DFT results

## h-BN, point defect C_N, at the measured lattice, charge 0, spin 1/2, about D3h symmetry, nucleus: B with 3 N at 1.44 to 1.46 Å, 2.9 Å from the atom with the most spin, mean of 3 alike
DD-PBE0 on HSE06 geometries results
a_iso(¹¹B): -1.28 MHz
¹¹B anisotropic hyperfine constant b (A∥ = a + 2b): -0.52 MHz
¹¹B quadrupolar coupling constant C_Q: 3.78 MHz
Voronoi spin population of the atom: 0.009 electrons